ordered Mg0.375Cd0.125Zn0.5O (space group R-3m) by PBEsol → heat of formation -1.8 eV/atom
tetragonal InTe (space group I4/mcm), (101) surface, 11.0 Å film by PBE → conduction band minimum below the vacuum level 4.2 eV
InSe (space group R3m), 2D slab, 2 layers by revPBE+D3(BJ) → valence band maximum below the vacuum level 5.5 eV
InGaSe2 (space group Pm) by MACE-MPA-0+D3(BJ) (machine-learned potential) → atomic volume 27 Å³ per atom